DFT (r2SCAN) run on rhombohedral LaAlO3 (R-3c), Ca on La's site next to F on O's site, charge 0 finished: mean Bader charge per atom for 4 O atoms lying 2.5 Å from the defect center = -1.56 e, mean Bader charge per atom for 2 Al atoms lying 2.5 Å from the defect center = 2.52 e, mean Bader charge per atom for 4 O atoms lying 3.3 Å from the defect center = -1.57 e, mean Bader charge per atom for 4 O atoms lying 3.6 Å from the defect center = -1.56 e, mean Bader charge per atom for 2 O atoms lying 4.2 Å from the defect center = -1.56 e
r²SCAN+rVV10 run on otherwise hydrogen-terminated diamond (110), reaction BH2* → BH* + H* (decomposition of an adsorbed fragment; the group's H moves to a surface C atom that is bonded to its site) at two bonded surface atoms (C-BH2 and bare C), lateral cell size 1.07 nm² (remark: other bonds change too; the surface rearranged as it relaxed; charges from the smooth valence density) finished: net Bader charge of the reacting C at the TS = -0.14 e, net Bader charge of the reacting B at the TS = 1.48 e, net Bader charge of the reacting H at the TS = -0.33 e
LAK on r²SCAN geometries run on amorphous Ga2O3 (a-Ga2O3), O atom (bonded to 3 Ga; 3.93 Å from the defect) at interstitial H (charge -1; as a hydroxyl; nearest metals Ga at 2.3 Å, Ga at 2.3 Å, Ga at 2.4 Å, Ga at 2.5 Å and Ga at 2.9 Å) (remark: such values missed their lab check; a learned potential made the glass; metals trap two of the electrons; includes a lasting rearrangement of the glass) finished: oxygen-17 quadrupolar coupling C_Q = 5.43 MHz
hybrid DFT (HSE06) run on alpha-quartz SiO2 (P3_221), K(i) center, charge 0, spin 1/2, about C1 symmetry, nucleus: K with 7 O at 2.40 to 2.76 Å, part of the defect, 2.93 Å from the atom with the most spin (remark: this charge is never the stable one; the isotropic part lacks core polarization) finished: ³⁹K Axx (principal hyperfine value of smallest magnitude) = 2.48 MHz, second-largest-magnitude principal hyperfine constant of ³⁹K = 2.50 MHz, principal hyperfine constant A of ³⁹K with the greatest absolute value = 2.82 MHz